Simulation summary

With HSE06, we obtain for BaGeAs$_{2}$O$_{8}$ [C2/m] (-2% biaxial strain in the (001) plane) a calculated E$_{g}$ of 5.2 eV.
With PBEsol, we obtain for ordered AlAs$_{0.25}$Sb$_{0.75}$ [Amm2] (at 3 GPa) a lowest optical phonon frequency at Γ (imaginary shown as negative) of 36.95 1/cm, an isotropic average of the lattice thermal conductivity tensor at 300 K of 24.07 W m-1 K-1 and a lattice thermal conductivity (κ$_{xx}$ + κ$_{yy}$ + κ$_{zz}$)/3 at 300 K with one isotope per element of 24.46 W m-1 K-1.
Calculations on W3VCN [Imm2] (-1.5% biaxial strain in the (010) plane) with r2SCAN+rVV10 yield a calculated E$_{g}$ of 0.0 eV.
With PBEsol, we obtain for CsRbV$_{2}$N$_{4}$ [F$\bar{4}$3m] (+1% uniaxial strain along [110]) a strain energy per atom of 0.626 meV per atom and a uniaxial stress (tension positive) of 1.146 GPa.